DFT results

transition-state theory on r²SCAN+rVV10 (no better than guessing on published processes) run on bare Cu(111) vs. a-SiO2 (4.1 OH/nm²), initial uptake of tetrakis(dimethylamido)hafnium after the inhibitor butyl(dimethylamino)dimethylsilane (100 Pa; a full layer wherever it stays), precursor gas at 10 Pa (remark: this method missed its lab check on sticking probabilities; first steps on ideal surfaces, not a film's selectivity; one patch of a glass that a learned potential made; the limits are for a further step that takes 1 s or no time; the slab has a lower form; this approach missed its lab check on selectivity; uptake on Cu(111) is rough; uptake on SiO2 is rough) finished: lower limit of log10 of the uptake rate on Cu(111) over that on SiO2 (150 °C) = -3.6, lower limit of log10 of the uptake rate on Cu(111) over that on SiO2 (250 °C) = -2.9, upper limit of log10 of the uptake rate on Cu(111) over that on SiO2 (150 °C) = -1.3, upper limit of log10 of the uptake rate on Cu(111) over that on SiO2 (250 °C) = -1.1